DFT results

| Crystal | Space group | System | Functional | Remark | Result |
|---|---|---|---|---|---|
| β-gallia | - | Fe-for-Ga substitution next to a C-for-O substitution, most stable geometry for each charge state | DD-r2SCAN | the pair may not be bound; not checked against measurements | relaxation volume of the defect with charge 0 7.1 Å³ |
| baddeleyite-type hafnium dioxide | - | W-for-Hf substitution next to a S-for-O substitution, most stable geometry for each charge state | HSE06 | not checked against measurements | defect relaxation volume in charge state +2 at E_F = E_VBM -0.3 Å³; trace of the relaxation volume tensor for q = +2, E_F at the CBM -0.2 Å³; rate of change of the formation energy with equibiaxial tensile strain in (001), charge +2, Fermi level at the top of the valence band -134 meV/%; formation energy strain slope, uniaxial tension ∥ [100], q = +2, E_F − E_VBM = 0 72 meV/% |
| MgO | Fm-3m | Li on Mg's site next to a vacancy of Mg, in the lowest form on its migration path | HSE06 | the pair may not be bound; a rival form or path lies close; not checked against measurements | defect relaxation volume in charge state -3 at E_F = E_VBM 7.1 Å³; trace of the relaxation volume tensor for q = -3, E_F at the CBM -23.8 Å³ |
| alpha-quartz SiO2 | P3221 | N on O's site next to S on O's site, in its lowest form at each charge | HSE06 | not checked against measurements | defect relaxation volume in charge state +1 at E_F = E_VBM -12.9 Å³; trace of the relaxation volume tensor for q = +1, E_F at the CBM 4.0 Å³; rate of change of the formation energy with equibiaxial tensile strain in (001), charge +1, Fermi level at the top of the valence band 89 meV/%; minimum ∂E_form/∂ε over orientations, uniaxial tension along [100] with lateral relaxation, charge state +1, Fermi level at E_v -2 meV/%; max ∂E_form/∂ε for [100] uniaxial stress, tension positive, maximum taken over orientations, charge state q = +1, ε_F = VBM 76 meV/% |
| 4H-carborundum | - | P-for-C substitution next to a Cl-for-C substitution, most stable geometry for each charge state | r2SCAN | not checked against measurements | defect relaxation volume in charge state -1 at E_F = E_VBM 27.2 Å³; trace of the relaxation volume tensor for q = -1, E_F at the CBM 26.9 Å³; rate of change of the formation energy with equibiaxial tensile strain in (001), charge -1, Fermi level at the top of the valence band -681 meV/%; minimum ∂E_form/∂ε over orientations, uniaxial tension along [100] with lateral relaxation, charge state -1, Fermi level at E_v -287 meV/%; max ∂E_form/∂ε for [100] uniaxial stress, tension positive, maximum taken over orientations, charge state q = -1, ε_F = VBM -243 meV/% |